Calculated properties

crystal  space group  case  functional  remark  result
H$_4$Li$_4$Rh  I4/m, #87  geometry optimized at the r²SCAN level  HSE06  -  G/A (ballistic) across (001) 0.422 ×10¹⁵ S/m²; G/A (ballistic) across (100) 0.299 ×10¹⁵ S/m²; G/A (ballistic) across (110) 0.294 ×10¹⁵ S/m²; G/A (ballistic) across (101) 0.411 ×10¹⁵ S/m²; G/A (ballistic) across (111) 0.394 ×10¹⁵ S/m²
AuBiCa  F$\bar{4}$3m, #216  geometry optimized at the r²SCAN level  r2SCAN+SOC  without dispersion, so weakly bound layers or chains may lie too far apart  G/A (ballistic) across (001) 0.0814 ×10¹⁵ S/m²; G/A (ballistic) across (110) 0.0845 ×10¹⁵ S/m²; G/A (ballistic) across (111) 0.0835 ×10¹⁵ S/m²
Ge$_3$Lu$_3$Ru$_2$  Cmcm, #63  r2SCAN-relaxed structure, a < b < c  r2SCAN+SOC  -  G/A (ballistic) across (111) 0.283 ×10¹⁵ S/m²
Li$_7$Pb$_2$  P$\bar{3}$m1, #164  geometry optimized at the r²SCAN level  r2SCAN+SOC  -  G/A (ballistic) across (0001) 0.186 ×10¹⁵ S/m²; G/A (ballistic) across (10$\bar{1}$0) 0.296 ×10¹⁵ S/m²; G/A (ballistic) across (11$\bar{2}$0) 0.297 ×10¹⁵ S/m²; G/A (ballistic) across (10$\bar{1}$1) 0.273 ×10¹⁵ S/m²
Ta3Be2  P4/mbm  -  PBEsol  not checked against measurements  G/A (ballistic) across (001) 0.941 ×10¹⁵ S/m²; G/A (ballistic) across (100) 0.735 ×10¹⁵ S/m²; G/A (ballistic) across (110) 0.682 ×10¹⁵ S/m²; G/A (ballistic) across (101) 0.918 ×10¹⁵ S/m²; G/A (ballistic) across (111) 0.885 ×10¹⁵ S/m²; mean ballistic G/A, averaged over all planes 0.807 ×10¹⁵ S/m²
LuSi  Cmcm  -  TASK  not checked against measurements  G/A (ballistic) across (001) 0.758 ×10¹⁵ S/m²; G/A (ballistic) across (100) 0.217 ×10¹⁵ S/m²; G/A (ballistic) across (010) 0.293 ×10¹⁵ S/m²; G/A (ballistic) across (110) 0.234 ×10¹⁵ S/m²; G/A (ballistic) across (101) 0.582 ×10¹⁵ S/m²; G/A (ballistic) across (011) 0.716 ×10¹⁵ S/m²
Pt$_3$Sc$_2$Si$_2$  Pbam, #55  r2SCAN-relaxed structure, c < a < b  LAK  -  G/A (ballistic) across (001) 0.175 ×10¹⁵ S/m²; G/A (ballistic) across (100) 0.0795 ×10¹⁵ S/m²; G/A (ballistic) across (010) 0.135 ×10¹⁵ S/m²; G/A (ballistic) across (110) 0.106 ×10¹⁵ S/m²; G/A (ballistic) across (101) 0.156 ×10¹⁵ S/m²; G/A (ballistic) across (011) 0.173 ×10¹⁵ S/m²
MoPt$_2$  Immm, #71  -  r2SCAN+SOC  not checked against measurements; the lattice has imaginary phonons at 295 K in one or more functionals  G/A (ballistic) across (001) 0.538 ×10¹⁵ S/m²; G/A (ballistic) across (100) 1.18 ×10¹⁵ S/m²; G/A (ballistic) across (010) 0.715 ×10¹⁵ S/m²; G/A (ballistic) across (110) 1.04 ×10¹⁵ S/m²; G/A (ballistic) across (101) 1.14 ×10¹⁵ S/m²; G/A (ballistic) across (011) 0.683 ×10¹⁵ S/m²
NbPRu  Pnma, #62  relaxed using the r2SCAN functional, b the shortest axis and c the longest  r2SCAN+SOC  -  G/A (ballistic) across (001) 0.130 ×10¹⁵ S/m²; G/A (ballistic) across (100) 0.187 ×10¹⁵ S/m²; G/A (ballistic) across (010) 0.203 ×10¹⁵ S/m²; G/A (ballistic) across (110) 0.207 ×10¹⁵ S/m²; G/A (ballistic) across (101) 0.169 ×10¹⁵ S/m²; G/A (ballistic) across (011) 0.195 ×10¹⁵ S/m²
La$_3$Sn$_5$  Cmcm, #63  relaxed using the r2SCAN functional, b the shortest axis and c the longest  LAK  -  G/A (ballistic) across (001) 0.310 ×10¹⁵ S/m²; G/A (ballistic) across (100) 0.257 ×10¹⁵ S/m²; G/A (ballistic) across (010) 0.244 ×10¹⁵ S/m²; G/A (ballistic) across (110) 0.250 ×10¹⁵ S/m²; G/A (ballistic) across (101) 0.292 ×10¹⁵ S/m²; G/A (ballistic) across (011) 0.278 ×10¹⁵ S/m²
RhSn2  I4/mcm  r2SCAN structure  PBEsol  -  G/A (ballistic) across (001) 0.433 ×10¹⁵ S/m²; G/A (ballistic) across (100) 0.551 ×10¹⁵ S/m²; G/A (ballistic) across (110) 0.531 ×10¹⁵ S/m²; G/A (ballistic) across (101) 0.483 ×10¹⁵ S/m²; G/A (ballistic) across (111) 0.496 ×10¹⁵ S/m²
Mg3Pd  P63cm  r2SCAN structure  LAK  -  G/A (ballistic) across (0001) 0.607 ×10¹⁵ S/m²; G/A (ballistic) across (10$\bar{1}$0) 0.547 ×10¹⁵ S/m²; G/A (ballistic) across (11$\bar{2}$0) 0.561 ×10¹⁵ S/m²; G/A (ballistic) across (10$\bar{1}$1) 0.590 ×10¹⁵ S/m²
PtTaTe$_5$  Cmcm, #63  r2SCAN-relaxed structure, a < b < c  r2SCAN  without dispersion, so weakly bound layers or chains may lie too far apart  G/A (ballistic) across (001) 0.203 ×10¹⁵ S/m²; G/A (ballistic) across (100) 0.253 ×10¹⁵ S/m²; G/A (ballistic) across (010) 0.0348 ×10¹⁵ S/m²; G/A (ballistic) across (110) 0.246 ×10¹⁵ S/m²; G/A (ballistic) across (101) 0.252 ×10¹⁵ S/m²; G/A (ballistic) across (011) 0.139 ×10¹⁵ S/m²
B2 AuCd  Pm$\bar{3}$m, #221  geometry optimized at the r²SCAN level  PBEsol  the lattice has imaginary phonons at 295 K in one or more functionals  G/A (ballistic) across (001) 0.818 ×10¹⁵ S/m²; G/A (ballistic) across (110) 0.797 ×10¹⁵ S/m²; G/A (ballistic) across (111) 0.828 ×10¹⁵ S/m²
L10 CdPt  -  -  TASK  not checked against measurements  G/A (ballistic) across (001) 0.748 ×10¹⁵ S/m²; G/A (ballistic) across (100) 0.651 ×10¹⁵ S/m²; G/A (ballistic) across (110) 0.593 ×10¹⁵ S/m²; G/A (ballistic) across (101) 0.661 ×10¹⁵ S/m²; G/A (ballistic) across (111) 0.634 ×10¹⁵ S/m²; mean ballistic G/A, averaged over all planes 0.656 ×10¹⁵ S/m²
CaCu2Ge2  I4/mmm  -  r2SCAN+SOC  not checked against measurements  G/A (ballistic) across (001) 0.689 ×10¹⁵ S/m²; G/A (ballistic) across (100) 0.540 ×10¹⁵ S/m²; G/A (ballistic) across (110) 0.540 ×10¹⁵ S/m²; G/A (ballistic) across (101) 0.572 ×10¹⁵ S/m²; G/A (ballistic) across (111) 0.554 ×10¹⁵ S/m²; mean ballistic G/A, averaged over all planes 0.598 ×10¹⁵ S/m²
Ni$_2$SnY$_2$  Immm, #71  r2SCAN-relaxed structure, a < b < c  r2SCAN  -  G/A (ballistic) across (111) 0.485 ×10¹⁵ S/m²
Al$_3$Ni$_5$  Cmmm, #65  axes labelled so that a is shorter than b  r2SCAN+SOC  not checked against measurements  G/A (ballistic) across (001) 0.651 ×10¹⁵ S/m²; G/A (ballistic) across (100) 0.663 ×10¹⁵ S/m²; G/A (ballistic) across (010) 0.450 ×10¹⁵ S/m²; G/A (ballistic) across (110) 0.580 ×10¹⁵ S/m²; G/A (ballistic) across (101) 0.641 ×10¹⁵ S/m²; G/A (ballistic) across (011) 0.622 ×10¹⁵ S/m²
Ca3Pb  Pm-3m  r2SCAN structure  r2SCAN  its Fermi surface is small, so slight doping could change this greatly; it has a gap, or nearly one, in some functional, so may be no metal; the lattice has imaginary phonons at 295 K in one or more functionals  G/A (ballistic) across (001) 0.0132 ×10¹⁵ S/m²; G/A (ballistic) across (110) 0.0135 ×10¹⁵ S/m²; G/A (ballistic) across (111) 0.0136 ×10¹⁵ S/m²
Ga$_4$LiY  P$\bar{6}$m2, #187  geometry optimized at the r²SCAN level  HSE06  -  G/A (ballistic) across (0001) 0.0662 ×10¹⁵ S/m²; G/A (ballistic) across (10$\bar{1}$0) 0.0834 ×10¹⁵ S/m²; G/A (ballistic) across (11$\bar{2}$0) 0.0841 ×10¹⁵ S/m²; G/A (ballistic) across (10$\bar{1}$1) 0.0818 ×10¹⁵ S/m²
CaIrSn$_2$  Cmcm, #63  r²SCAN geometry, a < c < b setting  PBEsol  -  G/A (ballistic) across (001) 0.370 ×10¹⁵ S/m²; G/A (ballistic) across (100) 0.434 ×10¹⁵ S/m²; G/A (ballistic) across (010) 0.290 ×10¹⁵ S/m²; G/A (ballistic) across (110) 0.420 ×10¹⁵ S/m²; G/A (ballistic) across (101) 0.424 ×10¹⁵ S/m²; G/A (ballistic) across (011) 0.357 ×10¹⁵ S/m²
LaRhSi$_3$  I4mm, #107  geometry optimized at the r²SCAN level  HSE06  -  G/A (ballistic) across (001) 0.382 ×10¹⁵ S/m²; G/A (ballistic) across (100) 0.424 ×10¹⁵ S/m²; G/A (ballistic) across (110) 0.441 ×10¹⁵ S/m²; G/A (ballistic) across (101) 0.434 ×10¹⁵ S/m²; G/A (ballistic) across (111) 0.440 ×10¹⁵ S/m²
B20 CoSi  P2$_1$3, #198  -  TASK  not checked against measurements  G/A (ballistic) across (001) 0.0649 ×10¹⁵ S/m²; G/A (ballistic) across (110) 0.0657 ×10¹⁵ S/m²; G/A (ballistic) across (111) 0.0674 ×10¹⁵ S/m²; mean ballistic G/A, averaged over all planes 0.0658 ×10¹⁵ S/m²
D011 Al$_3$Ni  -  -  r2SCAN  not checked against measurements  G/A (ballistic) across (001) 0.481 ×10¹⁵ S/m²; G/A (ballistic) across (100) 0.431 ×10¹⁵ S/m²; G/A (ballistic) across (010) 0.545 ×10¹⁵ S/m²; G/A (ballistic) across (110) 0.498 ×10¹⁵ S/m²; G/A (ballistic) across (101) 0.463 ×10¹⁵ S/m²; G/A (ballistic) across (011) 0.495 ×10¹⁵ S/m²